compound	symmetry	method	onset of direct absorption at 1 per μm [eV]	calculated onset above band gap [eV]	onset of direct absorption at 10 per μm [eV]	direct absorption at 589 nm [per μm]	efficiency of an ideal solar cell 0.5 μm thick by direct absorption [%]
ordered K0.5Li1.5O	P21/c	r2SCAN shifted to the HSE06 gap	4.84	0.06	5.52	0.00	0.0
CsCu3TiS4	P21/m	r2SCAN shifted to the HSE06 gap	2.90	0.35	3.03	0.00	5.2
Rb2PbCeO4	P2/m	r2SCAN shifted to the HSE06 gap	3.30	0.60	3.92	0.00	2.6
LiCO2Br	Pmmn	r2SCAN+rVV10 shifted to the HSE06 gap	5.73	0.09	6.48	0.00	0.0
BaSn(AsO4)2	P-3	r2SCAN shifted to the HSE06 gap	5.60	0.82	6.07	0.00	0.0
NaV3(SO4)2(OH)6	R-3m	r2SCAN+U shifted to the HSE06 gap	3.17	0.04	3.24	0.00	2.7
PbClF	Pnma	r2SCAN shifted to the HSE06 gap	5.17	0.40	5.44	0.00	0.0
Ra3CaPb2O6	P-3m1	r2SCAN shifted to the HSE06 gap	3.48	0.39	3.65	0.00	1.2
Fr3ICl2	P-3m1	r2SCAN shifted to the HSE06 gap with spin–orbit coupling	4.46	0.22	5.64	0.00	0.0
yttrium metaphosphate	Cc	r2SCAN shifted to the HSE06 gap	8.48	0.82	8.65	0.00	0.0
Rb2HfS4	Pbca	r2SCAN+rVV10 shifted to the HSE06 gap	3.12	0.05	3.27	0.00	3.2
Ca3MgO4	P4/mmm	r2SCAN shifted to the HSE06 gap	5.87	0.35	6.08	0.00	0.0
C13H10BrN5O8	P1	r2SCAN+rVV10 shifted to the HSE06 gap	2.81	0.00	2.83	0.00	7.0
C5H6ClN3O3	P21/c	r2SCAN+rVV10 shifted to the HSE06 gap	3.76	0.07	3.97	0.00	0.4
C12H14CaN4O8	C2/c	r2SCAN+rVV10 shifted to the HSE06 gap	4.82	0.17	5.14	0.00	0.0
C15H21N2P	P-1	r2SCAN+rVV10 shifted to the HSE06 gap	4.38	0.02	4.46	0.00	0.0
CaVF6	P-1	r2SCAN+U shifted to the HSE06 gap	3.39	0.06	6.42	0.00	0.7
ordered CuGe0.75Si0.25O3	Pmm2	r2SCAN+rVV10 shifted to the HSE06 gap	4.13	0.01	4.17	0.00	0.0
Ac2SeF4	R-3m	r2SCAN shifted to the HSE06 gap	4.76	0.02	5.33	0.00	0.0
CsAlF4	P-62m	r2SCAN shifted to the HSE06 gap	9.56	0.23	10.92	0.00	0.0
C4H7I2NS2	Cc	r2SCAN+rVV10 shifted to the HSE06 gap	3.24	0.05	3.62	0.00	2.5
K2SrMgBr6	P21/c	r2SCAN+rVV10 shifted to the HSE06 gap	5.66	0.04	6.30	0.00	0.0
C2H9MnNO7P2	Cc	r2SCAN+U+rVV10 shifted to the HSE06 gap	6.42	0.74	8.05	0.00	0.0
CsSrTaS4	P21/m	r2SCAN+rVV10 shifted to the HSE06 gap	3.78	0.27	3.95	0.00	0.4